Task: estimate the LDA result for antifluorite Rb2Te (space group Fm-3m).
Answer: electron effective mass 0.28 electron masses

Task: estimate the r2SCAN result for Pd6InBBi (space group P-6).
Answer: density of states within about 0.2 eV of the Fermi level 0.318 states/eV per atom

Q: What does MACE-MPA-0+D3(BJ) (machine-learned potential) give for AlNbO4 (space group P-4m2)?
A: The volume is 10 Å³ per atom.

Task: estimate the MACE-MPA-0 (machine-learned potential) result for TaTi2W4Al (space group P4/mmm, No. 123).
Answer: volume 16 Å³ per atom

Task: estimate the PBEsol result for ordered CdSe0.5Te0.5 (space group Pmc21, No. 26).
Answer: volume 31 Å³ per atom

Q: What does LAK give for TiWN (space group Cm, No. 8) (under biaxial strain of -0.75% in the (001) plane)?
A: The density of states within about 0.2 eV of the Fermi level is 0.316 states/eV per atom.

Q: What does PBEsol give for ordered Sc0.5Al0.5N (space group Cm, No. 8) (uniaxial strain ∥ [001]: +1.5%)?
A: The electron effective mass is 1.10 electron masses.

Task: estimate the MEAM (force field) result for PtNi2 (space group Immm, No. 71) (uniaxial strain ∥ [100]: -3%).
Answer: energy relative to the unstrained cell 9.583 meV/atom and uniaxial stress, positive in tension -8.786 GPa

Q: What does r2SCAN give for ordered TiPtGe0.5Si0.5 (space group Pmn21, No. 31) (uniaxial strain ∥ [010]: +0.5%)?
A: The volume is 15 Å³ per atom.

Task: estimate the PBE result for FeN (space group I4/mmm, No. 139).
Answer: magnetic moment 0.0 μB per atom

Q: What does PBEsol give for a sheet of ZrSnSSe3?
A: The work function is 5.9 eV.

Task: estimate the GFN1-xTB (tight binding) result for ordered Ge0.75Sn0.25 (space group P3m1, No. 156).
Answer: volume 26 Å³ per atom

Task: estimate the PBE result for a two-dimensional crystal of Pd5AlI2 (uniaxial strain of +1.5% in the sheet plane, transverse to the shortest primitive vector, no Poisson relaxation).
Answer: work function 4.3 eV

Q: What does RPBE give for TiVO4 (space group Imm2, No. 44) (remark: doubtful: it includes the strain energy of another functional's geometry)?
A: The energy relative to the P2 structure is 98.83 meV/atom.

Q: What does SCAN give for ScMoGa2 (space group Pmm2, No. 25) (+2% equibiaxial strain in (001), other strain components zero)?
A: The density of states within about 0.2 eV of the Fermi level is 0.611 states/eV per atom, the mean Fermi velocity is 3.316 10⁵ m/s, the energy relative to the unstrained cell is 11.89 meV/atom and the mean in-plane stress, positive in tension is 5.313 GPa.

Q: What does SevenNet-0 (machine-learned potential) give for ordered In0.5Sc0.25Al0.25N (space group P3m1, No. 156)?
A: The elastic constant C44 is 45.31 GPa.

Q: What does HSE06@PBE give for ordered AlP0.5As0.5 (space group R3m, No. 160) ([0001]–[1-100] shear strain: +1.2%)?
A: The calculated smallest direct gap is 2.950 eV.

Q: What does MACE-MPA-0+D3(BJ) (machine-learned potential) give for YIn2AlO6 (space group R3) (-0.8% uniaxial strain along [0001])?
A: The energy relative to the unstrained cell is 0.462 meV/atom and the uniaxial stress, positive in tension is -1.510 GPa.

Task: estimate the PBE+D3(BJ) result for ordered PtS0.75Se0.75Te0.5 (space group Pm, No. 6).
Answer: volume 20 Å³ per atom

Q: What does PBE give for Mg3Cd3S5Se (space group P3m1, No. 156) ([1-100]–[11-20] shear strain: +6.75%)?
A: The calculated band gap is 1.5 eV.

Task: estimate the PBE result for PrMn3NiC (space group P6/mmm, No. 191).
Answer: volume 14 Å³ per atom

Q: What does LDA give for TiO2 (space group P42/mnm, No. 136) (in the GeO2 lattice)?
A: The mean distance to the nearest neighbour is 1.872 Å and the mean distance from the Ti site to its 6 nearest neighbours is 1.884 Å.

Q: What does MACE-MPA-0 (machine-learned potential) give for ordered Ba0.5Sr0.5HfO3 (space group Fm-3m, No. 225) (under biaxial strain of +0.8% in the (110) plane)?
A: The volume is 15 Å³ per atom.

Task: estimate the PBEsol result for Pt3RuGe2Si2 (space group Pm, No. 6).
Answer: density 12.18 g/cm³, mean distance to the nearest neighbour 2.444 Å, lattice constant a 5.519 Å, lattice constant b 3.581 Å, lattice constant c 6.125 Å and β of the conventional cell 90.38 °